Calculated properties

compound, space group, system, method, remark, surface energy [J/m2]
Mg2HgS3, Fdd2, "(010) surface, 12.1 Å film", HSE12, doubtful: it includes the strain energy of another functional's geometry, 0.4
Ga5P4Sb, Cm, "(010) surface, 5.9 Å film", DFT-HSE06, -, 0.8
Pt4Ag, R-3m, "(0001) surface, 11.6 Å film", PET-MAD-S 1.6 (machine-learned potential), -, 1.6
rhombohedral YHfP₂, #166, "(112̄0) slab, 7.6 Å slab", r2SCAN+SOC, -, 1.6
tetragonal Ta₂WTiC₄, #119, "(100) slab, 11.0 Å slab", r2SCAN+SOC, doubtful: it includes the strain energy of another functional's geometry, 1.5
monoclinic Ga₆P₅Sb, #8, "(010) slab, 11.7 Å slab", DFT-HSE06, -, 0.9
tetragonal YHfNi, #129, "(100) slab, 13.3 Å slab", DFT-HSE06, doubtful: it includes the strain energy of another functional's geometry, 1.6
monoclinic ScIrO₄, #14, "(010) slab, 7.6 Å slab", r2SCAN+rVV10, -, 1.9
rhombohedral Sr₂P, #166, "(112̄0) slab, 11.1 Å slab", vdW-DF, doubtful: it includes the strain energy of another functional's geometry, 0.6
TiSiC2, P-4m2, "(100) surface, 11.1 Å film", DFT-r2SCAN, -, 2.1
tetragonal Pt₅Ag, #123, "(110) slab, 7.8 Å slab", PET-MAD-S 1.6 (machine-learned potential), -, 1.8
tetragonal BSi₂P, #122, "(110) slab, 12.3 Å slab", DFT-r2SCAN, -, 1.9
rhombohedral Fe₃Ga₂, #166, "(101̄1) slab, 13.5 Å slab", BLYP, doubtful: it includes the strain energy of another functional's geometry, 1.0
tetragonal LaPtAlSi₂, #107, "(100) slab, 13.0 Å slab", DFT (LDA), doubtful: it includes the strain energy of another functional's geometry, 1.2
rock salt YSb, #225, "(001) slab, 18.4 Å slab", DFT-PBEsol, -, 0.6
tetragonal Hf₅SnSb₂, #140, "(101) slab, 5.0 Å slab", DFT-r2SCAN, -, 1.2
LaCo2Zn5, Immm, "(010) surface, 7.2 Å film", DFT-r2SCAN, -, 1.3
Sc3RuAg2, P4/mmm, "(110) surface, 4.6 Å film", PET-OMAD-S (machine-learned potential), -, 1.3
trigonal KRhTe₂, #164, "(101̄0) slab, 17.7 Å slab", DFT (LDA), doubtful: it includes the strain energy of another functional's geometry, 0.5
tetragonal ordered In₀.₂Ga₀.₄Al₀.₄P, #119, "(100) slab, 5.9 Å slab", DFT-PBEsol, -, 0.9
Sb2O3, Pccn, "(001) surface, 8.1 Å film", MACE-MPA-0 (machine-learned potential), -, 0.6
Zr2TiN, Immm, "(010) surface, 8.1 Å film", PET-OMAD-S (machine-learned potential), -, 1.8
Pb2SnS2Se, P-3m1, "(10-10) surface, 10.9 Å film", DFT-HSE06, -, 0.3
rhombohedral PbHfO₃, #148, "(101̄1) slab, 13.9 Å slab", PET-OMat-S (machine-learned potential), -, 0.8